Computed values

formula  space group  system  functional  remark  result
MnBiSe2I  #12  Sb_Bi defect, sublattice concentration 1/6  GGA-PBEsol  not the ground state  total magnetic moment per cell 30 μ_B; largest single-site spin moment (m_max) 4.357 μ_B
CaZrFe4Si4  #123  neutral V_Si defect (4-fold site), 40-atom supercell  HSE  doubtful  total magnetic moment per cell 27.54 μ_B
La2YGa6  R-3m  -  AM05  -  DOS within ~0.4 eV of EF 0.523 states/eV per atom
ordered In0.6Ga0.4Te  #139  -  PET-OMAD-S (machine-learned potential)  -  volume per atom 27.3 Å3/atom